| Formula | Case | Functional | Remark | Result |
|---|---|---|---|---|
| SiClCH3* → SiCH3* + Cl* on Si-terminated TiSi(210) (b < c < a) | - | optB88-vdW//rev-vdW-DF2 | the same calculation in rev-vdW-DF2 missed its lab check | activation barrier from the adsorbed reactant 0.22 eV |
| elementary step COH* + * → CO* + H* on Mo5Si3(110) with Si termination | - | r2SCAN+rVV10//rev-vdW-DF2 | the same calculation in rev-vdW-DF2 missed its lab check | activation barrier from the adsorbed reactant 1.17 eV |
| dissociation of SiI2N(C(CH3)(NCH3))(CH3)* into Me-amd* and SiI2* on the Ni-terminated δ-Ni2Si(100) surface (axes b < a < c) | Me-amd: N,N'-dimethylacetamidinate | optB88-vdW//rev-vdW-DF2 | the same calculation in rev-vdW-DF2 missed its lab check; the barrier may be too low, as DFT didn't follow the whole path | activation barrier from the adsorbed reactant 0.21 eV |
| decomposition of chemisorbed or physisorbed CH3N(CH3)CHCH2 to surface-bound CH3N(CH3)CCH2 and H on Al/Ni-terminated NiAl(110) | - | optB88-vdW//rev-vdW-DF2 | the same calculation in rev-vdW-DF2 missed its lab check | activation barrier from the adsorbed reactant 1.05 eV; energy of the transition state relative to the gas-phase reactant 0.14 eV |
| Mo(NH)F5* → Mo(NH)F4* + F* on the Mo/N-terminated β-Mo2N(001) surface | - | r2SCAN+rVV10//rev-vdW-DF2 | the same calculation in rev-vdW-DF2 missed its lab check; may include the slab's own magnetism | activation barrier from the adsorbed reactant 0.38 eV |
| step Al(acac)Cl2_ad → Al(acac)Cl_ad + Cl_ad on the Al/Ir-terminated IrAl(110) slab | acac: acetylacetonate | RPBE//rev-vdW-DF2 | the reactant is unbound in this method, so this means little | activation barrier from the adsorbed reactant 0.37 eV |
| the reaction CH3OH* → CH2OH* + H* on Al-terminated θ-CuAl2(001) | - | rev-vdW-DF2 | this method missed its lab check | activation barrier from the adsorbed reactant 1.59 eV; energy of the transition state relative to the gas-phase reactant 0.79 eV |
| reaction Hf(HI)N* → HfN* + HI* on Hf/N-terminated HfN(100) | - | rev-vdW-DF2 | this method missed its lab check; the program warned about an electronic state; freeing the products takes more than this barrier; the saddle is mainly another motion than the bond's breaking; a reactant or product has no intact minimum | activation barrier from the adsorbed reactant 0.23 eV |
| Ti(C2H5)Cl3* decomposition to TiCl3* + C2H5* on an Al-terminated γ-TiAl(110) slab | - | RPBE//rev-vdW-DF2 | - | activation barrier from the adsorbed reactant 0.61 eV |
| dissociation step *CCN → *CN + *C on the Si-terminated (10-12) facet of NbSi2 | - | optB88-vdW//rev-vdW-DF2 | the same calculation in rev-vdW-DF2 missed its lab check; the surface itself rearranges | activation barrier from the adsorbed reactant 1.47 eV |
| Rh(111): O2* → 2 O* | - | rev-vdW-DF2 | this method missed its lab check | activation barrier from the adsorbed reactant 0.09 eV; energy of the transition state relative to the gas-phase reactant -1.61 eV |
| reaction Ir(EtCp)(cod)* → Ir(cyclo[CCH2CH2CHCHCH2CH2CH])(EtCp)* + H* on Ir(111) | cod: 1,5-cyclooctadiene | rev-vdW-DF2 | this method missed its lab check | activation barrier from the adsorbed reactant 0.51 eV; energy of the transition state relative to the gas-phase reactant -0.83 eV |
| the reaction CH2C(O)CHC(CH2)O* → CH2C(CH)O* + CH2CO* on Ru(10-15) | - | optB88-vdW//rev-vdW-DF2 | the same calculation in rev-vdW-DF2 missed its lab check | activation barrier from the adsorbed reactant 1.24 eV |
| reaction Mo(cyclo[C(CH2)CHCHCHCHCH])(PhMe)* → Mo(PhMe)* + cyclo[C(CH2)CHCHCHCHCH]* on Mo(110) | - | r2SCAN+rVV10//rev-vdW-DF2 | the same calculation in rev-vdW-DF2 missed its lab check; the saddle has no imaginary mode on a rigid slab; the barrier may be far too high, as the path may not begin at the reactant's lowest pose | activation barrier from the adsorbed reactant 1.58 eV |
| SiFN(CH3)2* → N(CH3)2* + SiF* on Si-terminated tetragonal WSi2(112) | - | optB88-vdW//rev-vdW-DF2 | the same calculation in rev-vdW-DF2 missed its lab check; the surface itself rearranges | activation barrier from the adsorbed reactant 0.17 eV |
| the reaction SiH2N(C(CH3)(NCH(CH3)2))(CH(CH3)2)* → SiHN(C(CH3)(NCH(CH3)2))(CH(CH3)2)* + H* on Co(0001) | - | optB88-vdW//rev-vdW-DF2 | the same calculation in rev-vdW-DF2 missed its lab check; the barrier may be far too high, as the path may not begin at the reactant's lowest pose | activation barrier from the adsorbed reactant 0.77 eV |
| elementary step CH3NH2* + * → CH3NH* + H* on CoSi2(111) with Si termination | - | r2SCAN+rVV10//rev-vdW-DF2 | the same calculation in rev-vdW-DF2 missed its lab check | activation barrier from the adsorbed reactant 0.99 eV; energy of the transition state relative to the gas-phase reactant -0.39 eV |
| elementary step cyclo[CH(SiCl)CHCHCHCH]_ads → Cp_ads + SiCl_ads at the silicon-terminated TaSi2(10-12) surface | - | optB88-vdW//rev-vdW-DF2 | the same calculation in rev-vdW-DF2 missed its lab check | activation barrier from the adsorbed reactant 0.70 eV |
| decomposition of chemisorbed or physisorbed RhF4 to surface-bound RhF3 and F on Al/Rh-terminated RhAl(110) | - | RPBE//rev-vdW-DF2 | further bonds break past the saddle; the top lies below the separated reactants or products | activation barrier from the adsorbed reactant 0.22 eV |
| bond cleavage in Ta(CH3O)3(NH3)* yielding Ta(CH3O)3(NH2)* + H* on ε-TaN(10-11) terminated by N atoms | - | RPBE//rev-vdW-DF2 | - | activation barrier from the adsorbed reactant 0.05 eV |
| the reaction RuCp2* → Ru(cyclo[CCHCHCHCH])(Cp)* + H* on Al-terminated RuAl(100) precovered with 5.0 C2H5 per nm² | 1.61 nm² cell | rev-vdW-DF2 | this method missed its lab check on clean surfaces' barriers | activation barrier from the adsorbed reactant 2.05 eV; energy of the transition state relative to the gas-phase reactant 1.58 eV; energy of the transition state less that on the clean surface, both relative to the gas 1.17 eV |
| surface reaction CH3NH_ads → CH3_ads + NH_ads on NiSi2(111), Si termination | - | optB88-vdW//rev-vdW-DF2 | the same calculation in rev-vdW-DF2 missed its lab check | activation barrier from the adsorbed reactant 2.57 eV |
| the reaction SiH2F* → SiHF* + H* on Si-terminated C54-TiSi2(111) | - | r2SCAN+rVV10//rev-vdW-DF2 | the same calculation in rev-vdW-DF2 missed its lab check | activation barrier from the adsorbed reactant 0.20 eV |
| the reaction Si2H6* → 2 SiH3* on Ni/Si-terminated NiSi(111) precovered with 2.6 Si per nm² | 1.16 nm² cell | r2SCAN+rVV10//rev-vdW-DF2 | the same calculation in rev-vdW-DF2 missed its lab check on clean surfaces' barriers | activation barrier from the adsorbed reactant 0.62 eV; reverse activation barrier from the separately adsorbed products 1.76 eV; energy of the transition state relative to the gas-phase reactant 0.25 eV |
| surface reaction Mo(cyclo[CCHCHCHCHCH])(C6H6)(ads) → Mo(C6H6)(ads) + cyclo[CCHCHCHCHCH](ads) on Mo3Si(110) (Si termination) | - | r2SCAN+rVV10//rev-vdW-DF2 | the same calculation in rev-vdW-DF2 missed its lab check | activation barrier from the adsorbed reactant 0.37 eV |
| surface reaction CHNH2_ads → NH2_ads + CH_ads on Al3Ti(110), Al termination | - | optB88-vdW//rev-vdW-DF2 | the same calculation in rev-vdW-DF2 missed its lab check | activation barrier from the adsorbed reactant 0.52 eV |
| reaction Al(N(CH3)2)2(EtCp)* → Al(N(CH3)2)2* + (EtCp)* on Al/Co-terminated CoAl(110) | - | RPBE//rev-vdW-DF2 | - | activation barrier from the adsorbed reactant 0.11 eV; energy of the transition state relative to the gas-phase reactant -0.54 eV |
| reaction cyclo[CH(SiH)CHCHCHCH]* → (Cp)* + SiH* on Si-terminated ZrSi2(021) (axes c < a < b) | - | optB88-vdW//rev-vdW-DF2 | the same calculation in rev-vdW-DF2 missed its lab check | activation barrier from the adsorbed reactant 0.30 eV |
| C2H2* dissociation to 2 CH* on CsCl-type RuSi(110) with Ru/Si termination | - | rev-vdW-DF2 | this method missed its lab check | activation barrier from the adsorbed reactant 1.19 eV; energy of the transition state relative to the gas-phase reactant -0.68 eV |
| bond scission in CH3CH2C* yielding CH3CHC* + H* on hexagonal MoSi2(10-11) terminated by Si atoms | - | RPBE//rev-vdW-DF2 | - | activation barrier from the adsorbed reactant 0.48 eV |
| the reaction SiCl2SiCl3* → SiCl3* + SiCl2* on Si-terminated PtSi(011) (axes b < a < c) | - | rev-vdW-DF2 | this method missed its lab check; the saddle is mainly another motion than the bond's breaking; further bonds break past the saddle | activation barrier from the adsorbed reactant 0.65 eV |